First-principles data

## adsorbed SiH4 on CoSi(100) (mixed Co/Si termination, Cl precoverage 8.5 nm⁻²), 1.17 nm² surface supercell
rev-vdW-DF2 results
remark: a rough estimate, and no saddle
energy to press the molecule through the layer, relative to the gas: 0.29 eV

## Al(C2H5)3 adsorbed on Al-terminated θ-CuAl2(001) precovered with 6.2 C2H5 per nm², 1.46 nm² cell
optB88-vdW//rev-vdW-DF2 results
remark: a rough estimate, and no saddle; the path's top lies elsewhere
energy to press the molecule through the layer, relative to the gas: 0.94 eV

## H2 on CO-precovered Mo(110) (12.5 CO/nm²), 1.12 nm² surface supercell
rev-vdW-DF2 results
remark: a rough estimate, and no saddle
energy to press the molecule through the layer, relative to the gas: 0.29 eV

## H2 adsorbed on Ru(0001) precovered with 2.5 chd per nm², 1.59 nm² cell, chd: 1,3-cyclohexadiene
optB88-vdW//rev-vdW-DF2 results
remark: a rough estimate, and no saddle
energy to press the molecule through the layer, relative to the gas: 0.14 eV

## Ir(acac)(CO)2 adsorbed on Ir(111) precovered with 2.5 acac per nm², 1.61 nm² cell, acac: acetylacetonate
rev-vdW-DF2 results
remark: a rough estimate, and no saddle; the path's top lies elsewhere
energy to press the molecule through the layer, relative to the gas: 0.91 eV

## Al(CH3CH(CH2)CH3)3 adsorbed on Al/Ni-terminated NiAl(110) precovered with 3.0 (Cp) per nm², 1.64 nm² surface supercell
rev-vdW-DF2 results
remark: a rough estimate, and no saddle; the path's top lies elsewhere
energy to press the molecule through the layer, relative to the gas: 0.69 eV

## TiCl4* on Si-terminated C54-TiSi2(111) precovered by Cl* at 10.3 nm⁻², 1.36 nm² surface supercell
rev-vdW-DF2 results
remark: may include a further rebuilding of the surface; a rough estimate, and no saddle; the path's top lies elsewhere
energy to press the molecule through the layer, relative to the gas: 0.70 eV

## RhCl(PF3)2 on C2H5-precovered Rh(111) (5.1 C2H5/nm²), 1.57 nm² surface supercell
optB88-vdW//rev-vdW-DF2 results
remark: a rough estimate, and no saddle
energy to press the molecule through the layer, relative to the gas: 0.27 eV